Calculations on a C atom (in C4H13N2Si; bonded to 3 H and N; one of 4 alike) of reacted SiH(NMe2)3 (split into C4H13N2Si (on O) and C2H6N (on Si)) on dehydrated amorphous SiO2 surface exposing strained silicon atoms and bearing 1.4 free OH groups per square nanometer (coverage = 0.69/nm2) with PBEsol ΔSCF on r2SCAN+rVV10 geometries (remark: not checked against measurements; one small patch, and a learned potential made the glass; the surface is metastable, as it has a lower form; other products may be lower) yield a C 1s CLS (ref.: C bonded to 3 H and N in SiH(NMe2)3 gas) of 0.09 eV.